monolayer GaSe-type AlSe on a polar monolayer of α-In2Se3-type Ga2Se3, 1×1 on 1×1 cells, the polar layer strained to fit by r2SCAN+rVV10 (remark: not checked against measurements) -> biaxial strain of the α-In2Se3-type Ga2Se3 layer -0.93 %, magnitude of the electrostatic potential step across a lone α-In2Se3-type Ga2Se3 layer on this lattice 1.310 V, biaxial strain of the GaSe-type AlSe layer 0.00 %
diamond (carbon), nearest-neighbor S_C–H_i pair, most stable configuration of each charge state by DD-r2SCAN -> relaxation volume (charge -1, Fermi level at the valence band top) 11.4 Å³, relaxation volume (charge -1, Fermi level at the conduction band bottom) 10.5 Å³, slope of the formation energy with tensile biaxial strain in the (001) plane (charge -1, Fermi level at the valence band top, minimum over orientations) -733 meV/%, slope of the formation energy with tensile biaxial strain in the (001) plane (charge -1, Fermi level at the valence band top, maximum over orientations) -528 meV/%, slope of the formation energy with tensile strain under uniaxial stress along [110] (charge -1, Fermi level at the valence band top, minimum over orientations) -611 meV/%, slope of the formation energy with tensile strain under uniaxial stress along [110] (charge -1, Fermi level at the valence band top, maximum over orientations) -114 meV/%
wurtzite zinc(II) oxide [P63mc], point defect Re_Zn, charge +3, spin 1, about C3v symmetry, nucleus: O with 4 Zn at 1.90 to 2.00 Å, 4.36 Å from the atom with the most spin, mean of 6 alike by hybrid DFT (HSE06) -> isotropic ¹⁷O hyperfine coupling a -1.07 MHz, axial ¹⁷O hyperfine coupling b (A∥ = a + 2b) -0.35 MHz, quadrupole coupling eQVzz/h of ¹⁷O -0.83 MHz, field-gradient asymmetry η 0.21, net spin on the atom (in its Voronoi cell) 0.003 electrons, net p spin on the atom (in its PAW sphere) 0.002 electrons
hafnon (hafnium orthosilicate), nearest-neighbor B_Si–Ti_Hf pair, most stable configuration of each charge state by DD-r2SCAN (remark: the pair may not be bound; the supercell may bias an open shell's anisotropy; not checked against measurements) -> lowest principal value of the elastic dipole (positive if it expands the crystal) (charge -2, Fermi level at the valence band top) -12.5 eV, middle principal value of the elastic dipole (positive if it expands the crystal) (charge -2, Fermi level at the valence band top) -8.5 eV, highest principal value of the elastic dipole (positive if it expands the crystal) (charge -2, Fermi level at the valence band top) -7.2 eV